crystal; symmetry; case; functional; remark; bulk elastic modulus [GPa]; measured
MoCr4Mg; F-43m; -; HSE06; -; 228; -
Ba2UNiO6; Fm-3m; -; r2SCAN; -; 126; -
AgNa2Cl3; P-3m1; -; PET-OMAD-S (machine-learned potential); -; 30; -
BaOsGeO6; P312; -; SevenNet-l3i5 (machine-learned potential); -; 91; -
Ca2Pt2Hg; Immm; at the lattice parameters of Ca2Pt2Zn; PET-OMat-S (machine-learned potential); -; 106; -
GeZrO3; R3m; -; PBEsol; -; 116; -
Ti5Mo4Ni; P4/mmm; -; MACE-MPA-0 (machine-learned potential); -; 130; -
nitrosyl bromide; Pnma; -; SevenNet-0+D3(BJ) (machine-learned potential); doubtful: it relaxed to a cell whose proportions differ from the given one's by over 8%; 17; -
CaMgC2N4; R-3m; -; PET-OMat-S (machine-learned potential); -; 77; -
Cs4RbAuO2Se; P4/mmm; -; SevenNet-l3i5 (machine-learned potential); -; 20; -
SnSi5; R32; -; PBEsol; -; 81; -
t-selenium; -; -; MACE-MPA-0+D3(BJ) (machine-learned potential); -; 21; bulk modulus = 8.3 GPa (298 K)